DFT results

* Na₂MgGeTe₄ (I-4): r²SCAN+rVV10 cell volume per atom 34 A^3/atom
* MgAs₂Cl₂ (R-3m): hybrid DFT (HSE06) HSE06 minimum same-k energy spacing from the lowest conduction band to the next near the conduction band minimum (up to 5 eV) 1.44 eV
* (BF₃)(CF₄)₂(SeF₄) (P1), gap: G0W0: the Bethe-Salpeter equation (on r²SCAN's bands) S1 exciton binding energy (BSE) 4.101 eV, energy of the first bright exciton relative to the lowest singlet exciton 0.000 meV, offset above S1 of the lowest singlet exciton that is not optically dark 0.000 meV, total oscillator strength of the first bright excitonic transition 0.19 per nm³, lowest bright exciton oscillator strength for optimally polarised light 0.6 per nm³, exciton singlet–triplet splitting 1300.6 meV
* Bi₄CuGeIr₇Te₃Se₈ (2-1-13) surface (R3): DFT (r2SCAN) (remark: may be polar) surface formation energy 1.0 J m-2